## MgZn3S4 (P-43m, cubic), -1.5% biaxial strain parallel to (001)
LDA results
ΔE vs. the undeformed cell: 2.454 meV atom⁻¹
avg. in-plane stress (+ = tension): -1.335 GPa

## kesterite Cu2ZnGeTe4, under uniaxial strain of +2% in the [100] direction
vdW-DF3-opt2 results
ΔE vs. the undeformed cell: 1.148 meV atom⁻¹
uniaxial tensile stress (negative in compression): 0.811 GPa

## Fe2Ga2S5 (P-3m1, trigonal)
rVV10 results
remark: not the ground state; without LO-TO splitting
highest optical phonon frequency at Γ: 380 1/cm

## Sr2Cu2Al (Immm, orthorhombic)
PBEsol results
vL (polycrystal): 3.619 km/s
aggregate shear-wave velocity VS: 2.014 km/s
ΘD (elastic): 231.8 K